Simulation summary

We ran rev-vdW-DF2 on subsurface interstitial O under the Ni/Si-terminated NiSi(010) surface (axes b < a < c, the most weakly bound atom of an adsorbed layer of 5.2 O atoms/nm² (3 per cell), with the others left on the surface, most stable site 2.15 to 4.3 Å deep) (remark: this method missed its lab check on pure metals; metastable, as a structure with a displaced host atom lies lower) and found that its E − E(O on surface) is 3.07 eV.
When an interstitial O atom beneath the Ru(10$\bar{1}$0) surface (O coverage 14.4 atoms/nm² (10 per cell), most weakly bound atom at its most stable site 2.15–4.3 Å below the surface, the rest staying adsorbed) is calculated with rev-vdW-DF2 (remark: this method missed its lab check on pure metals; reference state: metastable, as a structure with a displaced host atom lies lower), the E − E(O on surface) is 0.93 eV.
We ran r²SCAN+rVV10 on rescaled rev-vdW-DF2 geometries on a subsurface O interstitial at the Rh(211) stepped surface (O coverage 5.6 atoms/nm² (4 per cell), most weakly bound atom at its most stable site 2.15–4.3 Å below the surface, the rest staying adsorbed) (remark: the same calculation in rev-vdW-DF2 missed its lab check on pure metals; the slab may have a lower magnetic state) and found that its E − E(O on surface) is 2.77 eV.
When subsurface interstitial O under the Al-terminated γ-TiAl(110) surface (indices of the four-atom cell, the most weakly bound atom of an adsorbed layer of 10.2 O atoms/nm² (7 per cell), with the others left on the surface, most stable site up to 2.15 Å deep) is calculated with RPBE on rescaled rev-vdW-DF2 geometries (remark: the same calculation in rev-vdW-DF2 missed its lab check on pure metals; metastable, as a structure with another adatom moved lies lower), the E − E(O on surface) is 0.29 eV.
When O incorporated interstitially just under the mixed Si–Ti termination of TiSi(210) (axes b < c < a, the most weakly bound atom of an adsorbed layer of 5.1 O atoms/nm² (5 per cell), with the others left on the surface, most stable site 2.15 to 4.3 Å deep) is calculated with rev-vdW-DF2 (remark: this method missed its lab check on pure metals), the E − E(O on surface) is 1.87 eV.
We ran r²SCAN+rVV10 on rescaled rev-vdW-DF2 geometries on subsurface interstitial O under the Al-terminated Al3Ti(110) surface (the most weakly bound atom of an adsorbed layer of 5.7 O atoms/nm² (4 per cell), with the others left on the surface, most stable site 2.15 to 5 Å deep) (remark: the same calculation in rev-vdW-DF2 missed its lab check on pure metals; reference state: metastable, as a structure with another adatom moved lies lower) and found that its E − E(O on surface) is 1.64 eV.
When subsurface O interstitial in Si-terminated h-MoSi$_{2}$(10$\bar{1}$1) (O adlayer at 5.6 at./nm² (4 at./cell), most weakly held atom buried at its energetically preferred site no more than 2.15 Å down, rest of the layer still on the surface) is calculated with r²SCAN+rVV10 on rescaled rev-vdW-DF2 geometries (remark: the same calculation in rev-vdW-DF2 missed its lab check on pure metals), the E − E(O on surface) is 1.99 eV.